Simulation summary

[r2SCAN+rVV10] amorphous SiO2 with 4.1 OH per nm², band of the rock of CH3 bonded to O (mixed with the bend of OH bonded to Si; 7 modes per cell) at the reacting site before the step O-H* + O-Hf(OMe)3* → (O)2Hf(OMe)2* + MeOH (earlier: Hf(OMe)4 monomer binds at O-H and loses OMe as MeOH), 1.5 nm² cell (remark: such values missed their lab check in r2SCAN+rVV10; one small patch, and a learned potential made the glass): position of the band's lowest-lying mode in the harmonic approximation = 1173 1/cm, upper end of the band's harmonic frequency range = 1193 1/cm
[HSE06] oxygen vacancy (V_O) close to the interface between amorphous HfO2 and amorphous Al2O3, z = 3.0 Å into a-Al2O3 (z = 0 at interface 1), bonding neighbors: 3 Al, E_F = 0 at the a-HfO2 VBM, O2 molecules as chemical potential reference (remark: one site in one model; a lower structure may be missing; not checked against measurements): formation energy of the defect with charge q = +2 = -2.36 eV
[TASK] interstitial hydrogen close to the interface between Al2O3 and In0.5Ga0.5As(110), 0.1 Å into the In0.5Ga0.5As from interface 2, the lower (110) face of In0.5Ga0.5As against Al2O3, bonded to 1 As at charge +1, bonded to 1 Ga at charge -1 (remark: one site in one model; one charge is only metastable; its depth differs with its charge; the same calculation in HSE06 missed its lab check): +1/0 trap level above the In0.5Ga0.5As valence band edge = 1.10 eV
[ωB97X-D3(BJ)] the gas-phase silylation Sc(Me-amd)Cp2 + SiH4 → Sc(SiH3)Cp2 + HMe-amd, HMe-amd: N,N'-dimethylacetamidine, Me-amd: N,N'-dimethylacetamidinate: new Sc–Si bond length in the first product = 2.69 Å, Mayer bond index for the Sc-Si bond formed in the first product = 0.87, net atomic charge of Sc in the first product by Hirshfeld partitioning = 0.39 e, r_H–N (new bond in product 2) = 1.00 Å, Mayer bond index for the H-N bond formed in the second product = 0.97